{"formula": "non-crystalline In-Zn oxide of metal composition In:Zn = 1:2", "case": "O atom (bonded to 2 In and 2 Zn; 2.92 Å from the defect) at an O vacancy holding one H (charge +1; as H on metal; the missing O was bonded to 1 In and 3 Zn; nearest metals Zn at 1.7 Å, Zn at 2.0 Å, Zn at 2.3 Å, In at 2.8 Å and In at 3.1 Å)", "xc": "r2SCAN", "remark": "not checked against measurements; a learned potential made the glass; includes a lasting rearrangement of the glass; without the cell's charged background, about 0.2 eV higher per unit of positive charge; with the core hole its sign may differ", "O 1s binding energy shift in the initial-state approximation, relative to the O mean in the pristine film [eV]": 0.13, "ΔEB(O 1s, initial state) with respect to the same site in the defect-free cell [eV]": -0.04}
{"formula": "non-crystalline Ga-Zn oxide of metal composition Ga:Zn = 1:1", "case": "O atom (bonded to 1 Ga and 2 Zn; 3.14 Å from the defect) at an O vacancy holding two H (charge +2; as one H on metal and a hydroxyl; the missing O was bonded to 1 Ga and 2 Zn; nearest metals Ga at 1.7 Å, Zn at 2.1 Å, Zn at 2.1 Å, Zn at 2.9 Å and Zn at 3.8 Å)", "xc": "r2SCAN", "remark": "not checked against measurements; a learned potential made the glass; without the cell's charged background, about 0.2 eV higher per unit of positive charge; with the core hole its sign may differ", "O 1s binding energy shift in the initial-state approximation, relative to the O mean in the pristine film [eV]": -0.37, "ΔEB(O 1s, initial state) with respect to the same site in the defect-free cell [eV]": 0.38}
{"formula": "a-In–Ga–Zn–O with cation ratio In:Ga:Zn = 2:3:1", "case": "O atom (bonded to 1 In, 1 Ga and 1 Zn; 1.85 Å from the defect) at interstitial H (charge -1; as a hydroxyl; nearest metals Ga at 2.4 Å, Ga at 2.8 Å, Zn at 2.8 Å, In at 2.9 Å and In at 3.1 Å)", "xc": "r2SCAN", "remark": "not checked against measurements; a learned potential made the glass; it may ionize in a larger cell; metals trap two of the electrons, and in HSE06 such forms are almost never as stable as charge +1; includes a lasting rearrangement of the glass; without the cell's charged background, about 0.2 eV higher per unit of positive charge; with the core hole its sign may differ", "O 1s binding energy shift in the initial-state approximation, relative to the O mean in the pristine film [eV]": -0.12, "ΔEB(O 1s, initial state) with respect to the same site in the defect-free cell [eV]": 0.54}
{"formula": "non-crystalline In-Zn oxide of metal composition In:Zn = 1:3", "case": "O atom (bonded to 1 In and 3 Zn; 3.04 Å from the defect) at interstitial H (charge -1; as H on metal; nearest metals Zn at 1.6 Å, Zn at 1.7 Å, Zn at 2.7 Å, In at 2.9 Å and Zn at 3.2 Å)", "xc": "r2SCAN", "remark": "not checked against measurements; a learned potential made the glass; usually not the lowest form at this charge; includes a lasting rearrangement of the glass; without the cell's charged background, about 0.2 eV higher per unit of positive charge; with the core hole its sign may differ", "O 1s binding energy shift in the initial-state approximation, relative to the O mean in the pristine film [eV]": 0.17, "ΔEB(O 1s, initial state) with respect to the same site in the defect-free cell [eV]": -0.04}